Computed values

When the gas-phase DI process e⁻ + MoBr(CO) → 2e⁻ + MoBr⁺ + CO is calculated with ωB97M-V//ωB97X-D3(BJ) (remark: not checked against measurements), the thermochemical threshold at 0 K is 9.26 eV.
When the gas-phase dissociative electron attachment e⁻ + SeEtCl → SeEt + Cl⁻ is calculated with PBE0-D3(BJ)//ωB97X-D3(BJ) (remark: not checked against measurements), the thermochemical threshold at 0 K is -0.80 eV.